Simulation summary

## O6 Sb2 Sn1 Sr1 (space group R3), P = 4 GPa
r²SCAN results
static dielectric constant: 13.7

## ZnPbF6 (space group R-3)
r²SCAN results
static dielectric constant: 7.3